With rVV10, we obtain for orthorhombic C$_{2}$N$_{2}$S$_{2}$Se [Pnma] (pressurized to 1 GPa) a reciprocal of the direction-averaged inverse hole effective mass of 1.977 m_e.
Calculations on C12H12N2O2 [P-1] (at 3 GPa) with rVV10 yield an effective mass of electrons of 1.85 m_e.
With LDA, we obtain for MAX-phase Ti$_{2}$AlN a DOS near E$_{F}$ (about ±0.2 eV) of 0.470 states/eV per atom.
With PBEsol, we obtain for tetragonal intermetallic V$_{2}$ZrCo$_{3}$ [P4/mmm] a Hill-averaged shear modulus G$_{H}$ of 50.03 GPa, a Hill Young's modulus E$_{H}$ of 138.4 GPa, an elastic stiffness coefficient c$_{11}$ of 226.3 GPa, an elastic stiffness coefficient c$_{12}$ of 193.3 GPa, an elastic stiffness coefficient c$_{13}$ of 160.3 GPa and an elastic stiffness coefficient c$_{33}$ of 301.9 GPa.